DFT results

protactinium scandium carbide (PaSc₂C₂) (P3̄m1, trigonal) by r2SCAN → atomic volume 17.6 Å^3/atom
hafnium niobium silicide (HfNbSi₂) (Pc, monoclinic) by r2SCAN → net spin moment 0.00 μB per atom